Calculated properties

Task: estimate the r2SCAN+D3(BJ) result for ZrAs2O6F2 [P-3m1] (at 2 GPa).
Answer: average volume per atom 13.0 Å^3/atom

Task: estimate the LDA result for tetragonal Al2SnTe [No. 122].
Answer: calculated lowest direct bandgap 0.936 eV

Q: What does HSE give for monoclinic Ca2Cd3Se4Te [No. 8]?
A: The calculated bandgap is 1.39 eV.

Task: estimate the LDA result for hexagonal Ni3Ge [No. 194] (remark: without LO-TO splitting).
Answer: highest optical phonon frequency at Γ 317 cm-1